First-principles data

Rb3CdFe2F9 (space group C2) by r2SCAN+U shifted to the HSE06 gap => long-wavelength refractive index 1.53, optical dielectric constant 2.35, real part of the complex refractive index at 589 nm 1.55, long-wavelength birefringence 0.002, birefringence at 589 nm 0.002, constringence 65